Calculated properties

ωB97M-V without VV10//ωB97X-D3(BJ) run on gaseous VO(OEt)3, name: triethoxooxovanadium finished: dipole moment = 1.03 D
ωB97X-D3(BJ) run on gaseous ZrCl3F finished: dipole moment = 0.04 D
ωB97X-D3(BJ) run on gaseous RuO(CH3)2F2 finished: dipole moment = 0.91 D
ωB97X-D3(BJ) run on gaseous Si(N(CH3)2)3(OCHO) finished: dipole moment = 2.03 D